Simulation summary

AlBP2 in P-4m2 by HSE06 → computed smallest direct gap 1.451 eV
strontium calcium zirconium oxide (SrCaZr2O6) in P4mm, #99 by r²SCAN → computed smallest direct gap 4.149 eV
ordered Ga0.5Al0.5N in P3m1, #156, (0001)-plane biaxial strain: +0.5% by PBEsol → computed smallest direct gap 2.789 eV
ZrS2 in Pca21 by HSE06 → computed smallest direct gap 1.997 eV